Computed values

formula & space group & theory & result \\
\hline
Mo-W-Pt compound MoWPt10 & C2/m, no. 12 & r²SCAN & mean distance from W to its 12 nearest neighbours 2.752 Å; mean distance from Mo to its 12 nearest neighbours 2.755 Å \\
Nb3MoW2Ru3Ni3 & P-1 & r²SCAN & mean distance from W to its 12 nearest neighbours 2.726 Å \\
Mo-W-Rh compound Mo2WRh5 & Amm2, no. 38 & r²SCAN & mean distance from W to its 12 nearest neighbours 2.722 Å \\